Calculated properties

r2SCAN meta-GGA gives interstitial C in V2N (P-31m) (most stable site, C next to 6 V and 1 N, host N displaced off the lattice sites) a vibrational energy ħω of C in the fixed host (lowest of three modes) of 84 meV, a vibrational energy ħω of C in the fixed host (middle of three modes) of 84 meV and a vibrational energy ħω of C in the fixed host (highest of three modes) of 85 meV.